First-principles data

Crystal  Space group  System  Theory  Remark  γ_surf [J/m2]
beta-BaZn2As2  I4/mmm  (102) surface  r2SCAN  -  0.54
Sc2SnO  P3121  (11-21) surface  r2SCAN  -  1.06
Ta4Ru4La3Sr5O24  P1, No. 1  (-111) surface plane  r2SCAN  -  1.31
Cu8Cs  P-3m1, No. 164  (0001) surface plane  r2SCAN+rVV10  -  0.11
GaTeBr  P3m1, No. 156  (11-20) surface plane  r2SCAN+D4  -  0.36
In4CdP4S  R3m, No. 160  (11-20) surface plane  r2SCAN+rVV10  -  0.80
MgBeSi2As4  I-4  (102) surface  r2SCAN  -  0.81
CaHfW2N6  C2/c  (22-1) surface  r2SCAN  -  1.35
SrSc2O4  Cmcm  (110) surface  r2SCAN  -  1.11
Be3Ti  R-3m, No. 166  (11-26) surface plane  r2SCAN+rVV10  -  2.80
Mo7CrTlRb7Sb8O48  Cm, No. 8  (111) surface plane, non-spin-polarized  r2SCAN  may be polar  0.76
L12 yttrium trialuminide  -  (221) surface plane  r2SCAN  -  1.14
SrZr2N3  P-3m1  (0001) surface  r2SCAN  -  1.22
Mg2PbO4  P4_122, No. 91  (110) surface plane  r2SCAN  -  1.17
NiCo  Pmma, No. 51  (100) surface plane  r2SCAN  -  2.31
Cu2Li4SbAsS8  Cm, No. 8  (110) surface plane  r2SCAN  -  0.26
Sn3Cu3Co4Hf4Sc3Sb4  Imm2, No. 44  (010) surface plane, non-spin-polarized  r2SCAN  may be polar  1.65
ZnCd3Mg2Li6Te6Br6  Pm, No. 6  (010) surface plane  r2SCAN  -  0.24
WZnN2  P6_3mc, No. 186  (0001) surface plane  r2SCAN  -  1.99
Re3Ir4  P63/m  (10-12) surface  r2SCAN  -  3.43
Pd2FeSc  I4/mmm, No. 139  (112) surface plane  r2SCAN  -  1.41
Ta2Ti3Cu2O13  C2/c, No. 15  (601) surface plane  r2SCAN+U  -  1.22
In2PtPdBa  P4/nmm, No. 129  (001) surface plane  r2SCAN  -  0.88
LaPrNi8Ru2  Pmmm  (210) surface  r2SCAN  -  1.95